{"formula": "NaBe2H5", "sg": "P321", "xc": "r²SCAN", "ΔH_f [eV atom⁻¹]": -0.19}